Computed values

Zn4GaAl5S12 [P1]
functional: GLLB-SC
theoretical ΔEg (smallest vertical gap minus band gap, GLLB-SC): 0.05 eV

trigonal calcium lead cadmium fluoride (CaPbCdF6) [#164]
functional: GLLB-SC
theoretical ΔEg (smallest vertical gap minus band gap, GLLB-SC): 0.58 eV